BEEF-vdW predicts that ordered Hf₂.₅Ti₁.₅Zn in Amm2, no. 38 (remark: doubtful: it includes the strain energy of another functional's geometry) has a ΔE_mix vs. I4/mmm Ti₄Zn and I4/mmm Hf₄Zn of 29.28 meV per atom.